Simulation summary

| Compound | System | Theory | Remark | Result |
|---|---|---|---|---|
| amorphous SiO2 of low density | one Ar atom, at one cell's bottleneck, in a ring of 9 Si and 9 O atoms, centred 2.61 Å from the nearest atom of the undisturbed glass, closest contact Ar to O 2.83 Å | r²SCAN on r²SCAN+rVV10 geometries | not checked against measurements; the glass is a bond-switching model | E_a for permeation (highest transition state on the easiest route through the glass vs. the free gas) 0.25 eV; percolation barrier for diffusion through the glass, measured from the deepest site 0.33 eV |
| amorphous carbon-doped silicon oxide (SiCOH) with a methyl/Si molar ratio of two thirds (represented by Si27C18O45H54) | one NO molecule, closest guest–host pair O···H at 2.51 Å, in one cell's bottleneck centred 1.74 Å from the nearest atom of the glass without the guest | r²SCAN+rVV10 | not checked against measurements; the glass is a bond-switching model; the search can miss sites where the gas takes an electron or reacts; what the saddle joins is unconfirmed; the top is approximate, as no saddle converged | E_a for permeation (highest transition state on the easiest route through the glass vs. the free gas) -0.10 eV; permeation-barrier zero-point correction ΔE_ZPE 0.02 eV |